Formula	Symmetry	System	Functional	Remark	Surface energy γ [J/m2]
(0001) Zr3NO surface	R-3	20.8 Å film	HISS	doubtful: it includes the strain energy of another functional's geometry	1.89
(110) MnCrVGe surface	F-43m	8.1 Å film	GGA-PBEsol	doubtful	2.37
(100) Fr2AsOF5 surface	I4mm	9.5 Å film	PET-MAD-S 1.6 (machine-learned potential)	-	0.18
(10-10) AlLa6Sb2 surface	P-62m	7.3 Å film	r2SCAN+D3(BJ)	-	1.03
(10-10) Al3CuAu2Hf3 surface	P-62m	5.8 Å film	LDA	doubtful: it includes the strain energy of another functional's geometry	2.38
(100) CuPdMg3 surface	Cmcm	6.7 Å film	PET-OMat-S (machine-learned potential)	-	0.92
AuAgIn	I4mm	(110) surface, 11.2 Å film	HISS	doubtful: it includes the strain energy of another functional's geometry	0.58
(10-10) SnIn2Rh2 surface	P-3m1	7.7 Å film	r2SCAN+SOC	doubtful: it includes the strain energy of another functional's geometry	1.36